Calculated properties

* LaCu3Ga4 in P4/mmm, neutral Cu-on-Ga antisite, 32-atom cell: rev-vdW-DF2 density of states within about 0.4 eV of the Fermi level 0.441 states/eV per atom
* triclinic Ir6Pt4NiPd in P-1: SevenNet-l3i5 (machine-learned potential) volume 14.7 Å³ per atom